Simulation summary

oxygen vacancy with incorporated sulfur near the interface between amorphous SiO2 and the amorphous InGaZnO4 beneath it, at a depth of 1.3 Å in amorphous InGaZnO4 from interface 1 by HISS (remark: one site in one model; a metastable level in HSE06; includes a wider rearrangement of the stack; the same calculation in HSE06 missed its lab check) -> transition level above valence band of amorphous InGaZnO4 (+3/+2) 1.59 eV, transition level above valence band of amorphous InGaZnO4 (+1/0) 1.43 eV